hafnium(IV) oxide [#29], point defect Ta_{Hf}, net spin 2 μB at charge -1 and 1 μB at charge -2; HSE06 (remark: one charge is never the lowest (negative U); such values missed their lab check); reorganisation energy λ for q = -1, starting at the q = -2 equilibrium geometry 1.75 eV; HR factor, q = -1, starting at the q = -2 geometry 71; effective phonon frequency ħΩ for charge state -1 in the -1/-2 configuration coordinate diagram 22 meV; effective phonon frequency ħΩ for charge state -2 in the -1/-2 configuration coordinate diagram 23 meV; photoluminescence linewidth at 0 K for recombination of a valence-band hole with the defect in charge state -2 0.46 eV